First-principles data

* CaGe2 in P-3m1: HISS density of states within about 0.4 eV of the Fermi level 0.153 states/eV per atom
* Hf4Mn2Fe5Co in C2/m: HSE06 density of states within about 0.4 eV of the Fermi level 0.299 states/eV per atom, spin polarisation near the Fermi level 20.97 %, largest spin moment on one atom 3.130 μB
* tetragonal RhCo2Ni3Al6 in P4mm, gallium replacing aluminum (Ga_Al) (site 4 of 6), 1 out of 24: BEEF-vdW density of states within about 0.4 eV of the Fermi level 0.455 states/eV per atom, spin polarisation near the Fermi level 2.97 %, largest spin moment on one atom 0.251 μB
* Sc8Bi3SbS4 in Fmm2: r2SCAN+SOC density of states within about 0.4 eV of the Fermi level 0.494 states/eV per atom
* L12 TiIr3, palladium replacing iridium (Pd_Ir), 1 out of 24: sX-LDA density of states within about 0.4 eV of the Fermi level 0.521 states/eV per atom
* CaZn2 in P63/mmc: GAM density of states within about 0.4 eV of the Fermi level 0.508 states/eV per atom
* orthorhombic SrCu2O3 in Pmmn, bromine replacing oxygen (Br_O) (6-fold site), 1 out of 24: HSE03 density of states within about 0.4 eV of the Fermi level 0.264 states/eV per atom
* tetragonal MgAg5Zn in P4/mmm: HSE06 density of states within about 0.4 eV of the Fermi level 0.270 states/eV per atom
* tetragonal PaRu2In in I4/mmm, tin replacing indium (Sn_In), 12.5% Sn doping, -0.8% biaxial strain in the (001) plane: LDA (remark: doubtful: the average over energy may be far from the value at the Fermi level itself, and can even change the other way) density of states within about 0.4 eV of the Fermi level 1.065 states/eV per atom
* trigonal La2Pd4InAl in P-3m1, cadmium replacing indium (Cd_In), 1 out of 4: OFR2 density of states within about 0.4 eV of the Fermi level 0.531 states/eV per atom
* monoclinic Cu2HgGeSe3Te in Cm, antimony replacing germanium (Sb_Ge), 1 out of 4: LDA density of states within about 0.4 eV of the Fermi level 0.201 states/eV per atom
* hexagonal TiFeP in P-62m: optB88-vdW density of states within about 0.4 eV of the Fermi level 0.746 states/eV per atom
* MgPd4Zn3 in P4/mmm, neutral Pd-on-Mg antisite, 32-atom cell: vdW-DF2 density of states within about 0.4 eV of the Fermi level 0.248 states/eV per atom
* trigonal Fe2Te in P-3m1, indium replacing iron (In_Fe) (10-fold site), 1 out of 16: rVV10 density of states within about 0.4 eV of the Fermi level 0.953 states/eV per atom, spin polarisation near the Fermi level -14.45 %, net spin moment of the cell 29.36 μB, largest spin moment on one atom 2.397 μB
* tetragonal Ni9Ge2As in P4/mmm, neutral arsenic monovacancy (V_As), supercell of 48 atoms: r2SCAN density of states within about 0.4 eV of the Fermi level 0.768 states/eV per atom
* theta-MnN, indium replacing manganese (In_Mn), 1 out of 16: r2SCAN density of states within about 0.4 eV of the Fermi level 0.290 states/eV per atom, spin polarisation near the Fermi level 1.51 %, net spin moment of the cell 4.144 μB, largest spin moment on one atom 3.582 μB
* PtAgCuAl3 in Pmm2, Zn substituting for Cu, 1 in 4: PBEsol density of states within about 0.4 eV of the Fermi level 0.394 states/eV per atom
* tetragonal Y2Zn4GaAl3 in P-4m2: r2SCAN density of states within about 0.4 eV of the Fermi level 0.259 states/eV per atom
* trigonal ZrIrAs in P31m, neutral arsenic antisite on the iridium site (As_Ir), supercell of 27 atoms: rMGGAC density of states within about 0.4 eV of the Fermi level 0.452 states/eV per atom
* orthorhombic La3Ga3Al8 in Immm, lead replacing gallium (Pb_Ga) (12-fold site), 1 out of 9: vdW-DF-cx density of states within about 0.4 eV of the Fermi level 0.385 states/eV per atom
* BaCu2Al3 in Cmcm, neutral Cu vacancy, 24-atom cell: HSE06 density of states within about 0.4 eV of the Fermi level 0.263 states/eV per atom
* tetragonal Sc2Rh5CuB2 in P4/mbm, gallium replacing boron (Ga_B), 1 out of 8: HSE06 density of states within about 0.4 eV of the Fermi level 0.355 states/eV per atom
* monoclinic Y3Ir7B2 in C2/m, neutral iridium monovacancy (V_Ir) (6-fold site), supercell of 36 atoms: HSE06 density of states within about 0.4 eV of the Fermi level 0.546 states/eV per atom
* τ-MnAl in P4/mmm, iron replacing aluminum (Fe_Al), 1 out of 16: r2SCAN density of states within about 0.4 eV of the Fermi level 0.542 states/eV per atom, spin polarisation near the Fermi level -39.98 %, largest spin moment on one atom 2.939 μB
* tetragonal La4Al3O10 in I4/mmm: OFR2 density of states within about 0.4 eV of the Fermi level 0.150 states/eV per atom
* α-Ti3C2Si, antimony replacing silicon (Sb_Si), 1 out of 8: PBEsol density of states within about 0.4 eV of the Fermi level 0.306 states/eV per atom
* tetragonal CuO in P4_2/mmc, tellurium replacing copper (Te_Cu), 1 out of 16: HSEsol density of states within about 0.4 eV of the Fermi level 0.374 states/eV per atom
* cubic Li8Rh4AlGa3 in P-43m: HSE06 density of states within about 0.4 eV of the Fermi level 0.257 states/eV per atom
* monoclinic Fe6Co2PdNi3 in P2/m: PBEsol (remark: doubtful) density of states within about 0.4 eV of the Fermi level 1.048 states/eV per atom, spin polarisation near the Fermi level -28.42 %
* tetragonal MgNi2Si2 in I4/mmm, indium replacing silicon (In_Si), 1 out of 10: r2SCAN+rVV10 density of states within about 0.4 eV of the Fermi level 0.464 states/eV per atom
* tetragonal MnFeSi2 in P4/mmm, neutral manganese antisite on the iron site (Mn_Fe), supercell of 32 atoms: r2SCAN+rVV10 (remark: doubtful: the cells may be in different spin or electronic states, so their differences needn't come from the stated change) density of states within about 0.4 eV of the Fermi level 0.496 states/eV per atom
* monoclinic Y6PSe3S2 in C2/m, neutral nitrogen at an interstitial site (N_i), supercell of 36 atoms: HISS density of states within about 0.4 eV of the Fermi level 0.264 states/eV per atom